{"formula": "AlN7Sc6", "sg": "R-3, no. 148", "xc": "hybrid DFT (HSE06)", "computed energy band gap [eV]": 1.20}
{"formula": "La4Sb2S3", "sg": "P-3m1", "xc": "PET-OMAD-S+D3(BJ) (machine-learned potential)", "Voigt–Reuss–Hill shear modulus [GPa]": 19.85, "Young's modulus E in the Hill approximation [GPa]": 52.78, "elastic constant C11 [GPa]": 70.10, "elastic constant C12 [GPa]": 37.90, "elastic constant C13 [GPa]": 45.17, "elastic constant C33 [GPa]": 67.26}
{"formula": "Tl3VSeS3", "sg": "R3m", "xc": "vdW-DF2", "remark": "doubtful", "me* [m_0]": 1.57}
{"formula": "CuZn2AlS4", "sg": "I-42m", "xc": "DFT (PBEsol)", "hole effective mass mh* harmonically averaged over directions [m_0]": 0.570, "Voigt–Reuss–Hill shear modulus [GPa]": 35.42, "Young's modulus E in the Hill approximation [GPa]": 93.23, "elastic constant C11 [GPa]": 112.9, "elastic constant C12 [GPa]": 68.80}
{"formula": "AlGaO6W", "sg": "P-31c, no. 163", "xc": "BEEF-vdW", "ΔHf [eV per atom]": -2.23}
{"formula": "IrZr2", "sg": "I4/mmm, no. 139", "xc": "DFT (r2SCAN)", "ΔHf [eV per atom]": -0.66}
{"formula": "ordered CdSe0.2Te0.8", "sg": "R3m, no. 160", "case": "-3% biaxial strain in (0001), no Poisson relaxation", "xc": "DFT (r2SCAN)", "total energy per atom referenced to zero strain [meV atom⁻¹]": 19.64, "average of the two in-plane principal stresses (tension taken as positive) [GPa]": -3.298}
{"formula": "Fe5Sn", "sg": "P-3m1, no. 164", "xc": "DFT (PBEsol)", "ΔHf [eV per atom]": 0.04}
{"formula": "Ir2SbAsSe2", "sg": "P21", "case": "-0.75% uniaxial strain along [001]", "xc": "hybrid DFT (HSE06)", "computed energy band gap [eV]": 1.75}
{"formula": "rocksalt CGe", "xc": "LAK", "density of states within about 0.2 eV of the Fermi energy [states/eV per atom]": 0.374, "mean magnitude of the group velocity on the Fermi surface [10⁵ m/s]": 6.981, "structural energy difference relative to the R3m form [meV atom⁻¹]": 1013}
{"formula": "FeRuSc2", "sg": "P4/mmm, no. 123", "xc": "hybrid DFT (HSE06)", "density of states within about 0.2 eV of the Fermi energy [states/eV per atom]": 0.302, "near-EF spin polarization [%]": 40.88, "maximum local spin moment [Bohr magnetons]": 3.054}
{"formula": "Ir3Mg", "sg": "Imm2, no. 44", "xc": "DFT (r2SCAN)", "remark": "without LO-TO splitting", "highest Γ-point phonon frequency [1/cm]": 340}
{"formula": "LaLuO3", "sg": "P-6m2", "xc": "SevenNet-l3i5 (machine-learned potential)", "bulk modulus B [GPa]": 102}
{"formula": "AlInGa2P3As", "sg": "Cm", "xc": "MACE-MPA-0 (machine-learned potential)", "atomic volume [Å3/atom]": 22.9}
{"formula": "CsNaO4Se", "sg": "I-4, no. 82", "xc": "DFT (PBEsol)", "ΔHf [eV per atom]": -1.42}
{"formula": "ε-Au3In", "case": "uniaxially strained by -3% along [001]", "xc": "DFT (PBEsol)", "lowest zone-center optical phonon frequency (negative if imaginary) [1/cm]": 51.86}